Within PBE0, F on O's site next to La on Hf's site in HfO2 (Pca21) is found to have a complex binding energy ((F_O–La_Hf)^+1 formed from F_O^+1 + La_Hf^0, positive means attraction) of 0.23 eV, a complex binding energy ((F_O–La_Hf)^0 formed from F_O^+1 + La_Hf^-1, positive means attraction) of 0.38 eV and a complex binding energy ((F_O–La_Hf)^-2 formed from F_O^-1 + La_Hf^-1, positive means attraction) of 0.35 eV.